compound & symmetry & system & theory & remark & result \\
\hline
trigonal C3HfTi2 & P3m1 & - & DFT (PBEsol) & - & lowest optical phonon at the zone centre (negative if imaginary) 113.7 cm⁻¹ \\
rhombohedral AlSr5 & R32 & on the lattice of Sr5Mg & DFT-LDA & doubtful: the average over energy may be far from the value at the Fermi level itself, and can even change the other way & density of states within about 0.2 eV of the Fermi level 1.332 states/eV per atom \\
monoclinic GeTe2 & P21/c & at 6 GPa & r²SCAN+D3(BJ) & - & longest distance from Ge to its first shell of neighbours 2.608 Å; change in volume -19.44 % \\
tetragonal RuSn2 & I4/mcm & -1.6% biaxial strain in the (100) plane & PET-OMat-S (machine-learned potential) & - & energy relative to the unstrained cell 7.033 meV/atom; mean in-plane stress, positive in tension -3.626 GPa \\